Calculated properties

Y5Zr3N8 [R-3m], (01-12) surface / DFT (r2SCAN) / surface energy σ 1.32 J/m2
O6Sc3Y [Ia-3], (111)-oriented surface / DFT (r2SCAN) / surface energy σ 1.07 J/m2
CoGaTc [I4mm], (103)-oriented surface / DFT (r2SCAN) / surface energy σ 1.82 J/m2
CdCuGaS3 [C2221], (310)-oriented surface / DFT (r2SCAN) / surface energy σ 0.50 J/m2
InB3O6 [Ibam], (011) surface / DFT (r2SCAN) / surface energy σ 0.38 J/m2
Mg2ZnSe2S [Cmc21], (110) surface / DFT (r2SCAN) / surface energy σ 0.48 J/m2
ordered Bi2Se1.5S1.5 [R3m], (11-20)-oriented surface / r2SCAN+rVV10 / surface energy σ 0.57 J/m2
Ge2Ni2Pr [I4/mmm], (116)-oriented surface, spin-unpolarized / DFT (r2SCAN) / surface energy σ 1.32 J/m2
SiY2Zn5 [Cmcm], (150)-oriented surface / DFT (r2SCAN) / surface energy σ 1.35 J/m2
La2Ni16Ga [R3m], (10-11) surface / DFT (r2SCAN) / surface energy σ 1.76 J/m2
NaPd4Zn8 [I4/mmm], (100)-oriented surface / DFT (r2SCAN) / surface energy σ 1.04 J/m2
GaGeSr [P63/mmc], (11-28)-oriented surface / DFT (r2SCAN) / surface energy σ 0.70 J/m2